ZnGeN2 (I-42d)
functional: WC
hole effective mass (harmonic mean over directions): 0.402 m_e

MoCrC (#156)
functional: r2SCAN
cell length a: 2.941 Å
c-axis length: 4.449 Å